First-principles data

When Ir7Zn intermetallic (Fm-3m) is calculated with r2SCAN meta-GGA, the mean Bader charge (Ir) is -0.11 e and the mean Bader charge (Zn) is 0.80 e.
When Rb2K5O2Br3 (I4/mmm) is calculated with r2SCAN+rVV10, the mean Bader charge (Rb) is 0.81 e, the mean Bader charge (K) is 0.79 e, the mean Bader charge (O) is -1.52 e and the mean Bader charge (Br) is -0.85 e.
We ran r2SCAN meta-GGA on the yttrium rhodium zinc germanide Y2Rh4ZnGe3 (P-4m2) and found that its mean Bader charge (Y) is 1.81 e, its mean Bader charge (Rh) is -0.94 e, its mean Bader charge (Zn) is 0.21 e and its mean Bader charge (Ge) is -0.03 e.
We ran r2SCAN meta-GGA on the hafnium titanium oxide HfTi3O8 (P-1) and found that its mean Bader charge (Hf) is 2.72 e, its mean Bader charge (Ti) is 2.35 e and its mean Bader charge (O) is -1.22 e.